TaTi2S4Se2 (P3m1) was studied in PBEsol+DMFT, where its largest lasting moment of a d shell in the paramagnet equals 0.046 μB, its largest instantaneous moment of a d shell equals 1.451 μB and its mass enhancement of the quasiparticles equals 1.005. Within PBEsol+DMFT, Heusler NbCo2Al (Fm-3m) (at 8 GPa) is found to have a largest lasting moment of a d shell in the paramagnet of 0.514 μB, a largest instantaneous moment of a d shell of 1.702 μB and a mass enhancement of the quasiparticles of 1.934. Within PBEsol+DMFT, TaNi2Al5 (I4/mmm) is found to have a largest lasting moment of a d shell in the paramagnet of 0.021 μB, a largest instantaneous moment of a d shell of 0.914 μB and a mass enhancement of the quasiparticles of 1.051. Within PBEsol+DMFT, L12 FePt3 (-0.8% biaxial strain in the (001) plane) (remark: not the ground state) is found to have a largest lasting moment of a d shell in the paramagnet of 2.845 μB and a largest instantaneous moment of a d shell of 2.997 μB. ZrNi2Cd5 (I4/mmm) was studied in PBEsol+DMFT, where its largest lasting moment of a d shell in the paramagnet equals 0.052 μB, its largest instantaneous moment of a d shell equals 0.883 μB and its mass enhancement of the quasiparticles equals 1.150. AuCd-type NbPt (+4.5% shear strain between [001] and [100]) was studied in PBEsol+DMFT, where its largest lasting moment of a d shell in the paramagnet equals 0.170 μB, its largest instantaneous moment of a d shell equals 1.743 μB and its mass enhancement of the quasiparticles equals 1.122. Within PBEsol+DMFT, NaMnSb2 (P4/nmm) is found to have a largest lasting moment of a d shell in the paramagnet of 4.529 μB and a largest instantaneous moment of a d shell of 4.589 μB. Within PBEsol+DMFT, Mo4CrMn3 (P4/mmm) (+1% biaxial strain in the (001) plane) is found to have a largest lasting moment of a d shell in the paramagnet of 1.454 μB, a largest instantaneous moment of a d shell of 2.385 μB and a mass enhancement of the quasiparticles of 2.388. manganese(II) molybdate (MnMoO4) (C2/c) was studied in PBEsol+DMFT (remark: not the ground state), where its largest lasting moment of a d shell in the paramagnet equals 4.793 μB and its largest instantaneous moment of a d shell equals 4.814 μB. MnVPt6Ni (Fmm2) was studied in PBEsol+DMFT, where its largest lasting moment of a d shell in the paramagnet equals 3.566 μB and its largest instantaneous moment of a d shell equals 3.736 μB. Al5MoRh4 (P4/mmm) (on the lattice of Ti5MoRh4) was studied in PBEsol+DMFT, where its largest lasting moment of a d shell in the paramagnet equals 0.647 μB, its largest instantaneous moment of a d shell equals 1.907 μB and its mass enhancement of the quasiparticles equals 1.359. Within PBEsol+DMFT, Co3Ag2Cu2 (Cm) (at 10 GPa) is found to have a largest lasting moment of a d shell in the paramagnet of 1.078 μB, a largest instantaneous moment of a d shell of 1.649 μB and a mass enhancement of the quasiparticles of 2.868.